Simulation summary

Q: What does PBEsol+DMFT give for RuNiCoGa (F-43m)?
A: The largest long-lived d-shell local moment in the paramagnetic state is 0.581 μB, the instantaneous d-shell moment (maximum over sites) is 1.542 μB and the mass enhancement factor is 1.717.

Q: What does HSE06+D3 give for rhombohedral bismuth telluride (R-3m) (+1.6% strain applied along the [0001] axis)?
A: The effective mass of electrons is 0.12 m_e.
As measured, unstrained Bi2Te3 (tetradymite, R-3m) has an electron mass of 0.58 m_e (density-of-states).